First-principles data

formula  case  method  remark  result
clean Ru(0001) surface  reaction Ru(EtCp)2 → C14H17Ru* + H* (by C-H scission; Ru(EtCp)2 = bis(ethylcyclopentadienyl)ruthenium) at a full inhibitor layer of 1,2-ethanedithiol (bound by ethanedithiol → C2H5S2* + ½ H2; 3.2 per nm²), less one molecule per cell,, 1.57 nm² cell  r2SCAN+rVV10  -  reacting C-H distance at the transition state 1.49 Å; reacting H-Ru distance at the transition state 1.67 Å; reacting C-Ru distance at the transition state 2.12 Å
clean Mo(110) surface  reaction Ru(EtCp)2 → C14H17Ru* + H* (by C-H scission; Ru(EtCp)2 = bis(ethylcyclopentadienyl)ruthenium) at a full inhibitor layer of acetylacetone (enol) (bound by Hacac → C5H7O2* + ½ H2; 3.3 per nm²), 1.54 nm² cell  r2SCAN+rVV10  -  reacting C-H distance at the transition state 1.68 Å; reacting H-Mo distance at the transition state 1.79 Å; reacting C-Mo distance at the transition state 3.08 Å
clean W(110) surface  reaction HfCp(NMe2)3 → C11H22HfN3* + H* (by C-H scission; HfCp(NMe2)3 = (cyclopentadienyl)tris(dimethylamido)hafnium) at a full inhibitor layer of C6H6 (bound by C6H6 → C6H5* + ½ H2; 2.7 per nm²), less one molecule per cell,, 1.48 nm² cell  r2SCAN+rVV10  -  reacting C-H distance at the transition state 1.42 Å; reacting H-W distance at the transition state 1.85 Å; reacting C-W distance at the transition state 2.29 Å
clean Cu(111) surface  reaction HfCp(NMe2)3 → C11H22HfN3* + H* (by C-H scission; HfCp(NMe2)3 = (cyclopentadienyl)tris(dimethylamido)hafnium) at a full inhibitor layer of aniline (bound by aniline → C6H6N* + ½ H2; 5.4 per nm²), less one molecule per cell,, 1.48 nm² cell  r2SCAN+rVV10  an unconfirmed saddle  reacting C-H distance at the transition state 1.76 Å; reacting H-Cu distance at the transition state 3.30 Å; reacting C-Cu distance at the transition state 4.59 Å
TiN(100) (clean surface)  reaction RuCp2 → C10H9Ru* + H* (by C-H scission, on the surface's metal atoms; RuCp2 = bis(cyclopentadienyl)ruthenium) at a full inhibitor layer of bis(dimethylamino)dimethylsilane (bound by SiMe2(NMe2)2 → SiC4H12N* + C2H6N*; 1.1 per nm²), 1.78 nm² cell  r2SCAN+rVV10  -  reacting C-H distance at the transition state 1.65 Å; reacting H-Ti distance at the transition state 1.75 Å; reacting C-Ti distance at the transition state 2.19 Å